Calculated properties

monoclinic ordered Cd0.75Hg0.25Cl1.25Br0.75 (space group Cm)
functional: MACE-MPA-0+D3(BJ) (machine-learned potential)
bulk modulus B: 16 GPa

Sb3GaSe4Te2 (space group Cm), sheet, 1 layer
functional: r2SCAN+D3(BJ)
remark: doubtful
electron affinity: 4.54 eV

rhombohedral CsCd4As3 (11-20) (space group R-3m), 9.0 Å film
functional: PBEsol
electron affinity: 3.78 eV

gallium(III) nitride, substitutional Cd on the Ga site, 1 in 18
functional: SCAN
remark: doubtful: the moment doesn't fit the electron count, so bands are partly filled on this k-mesh
net magnetic moment of the simulation cell (spin only): 0.874 μ_B
largest on-site spin moment: 0.072 μ_B

orthorhombic Fe2CoNi (space group Pmmm)
functional: EAM (force field)
lowest ω_opt(Γ) (< 0 if imaginary): 84.19 cm^-1

monoclinic magnesium metastannate (001) (space group C2/m), 6.0 Å film
functional: PBEsol
mean distance to the closest neighbouring atom: 1.978 angstrom
z_max − z_min of the slab's atomic positions: 4.575 angstrom
shortest interatomic contact: 1.920 angstrom

rhombohedral InAlO3 (space group R32), neutral In-on-Al antisite, 40-atom cell
functional: PBE0@PBE
theoretical max. energy gap near EF: 4.544 eV
theoretical E_gap (HOMO-LUMO): 4.544 eV

trigonal ordered In0.5Ga0.5Se (space group P3m1), ultrathin sheet, 4 layers
functional: PBE+D3
electron affinity: 4.76 eV